Calculated properties

single Mo adatom on Mo(110) with a 3:1 Mo:Mn mixed surface layer | transition-state theory on RPBE with PBEsol's prefactor (remark: not checked against measurements; the added element's arrangement is assumed; the prefactor is assumed, and may be tenfold off) | exchange rate per path with a surface atom at 25 °C 1.5e-16 s⁻¹ | exchange rate per path with a surface atom at 100 °C 7.1e-11 s⁻¹ | exchange rate per path with a surface atom at 250 °C 0.00020 s⁻¹ | exchange rate per path with a surface atom at 400 °C 0.76 s⁻¹
isolated Mo adatom on Cu(100) with 25% Si in the top layer | transition-state theory on PBEsol with r²SCAN+rVV10's prefactor (remark: not checked against measurements; the adatom is metastable, as it's lower once it enters or rearranges the surface; functionals disagree on its spin; the added element's arrangement is assumed; the prefactor is assumed, and may be tenfold off) | exchange rate per path with a surface atom at 25 °C 3.6e+10 s⁻¹ | exchange rate per path with a surface atom at 100 °C 9.1e+10 s⁻¹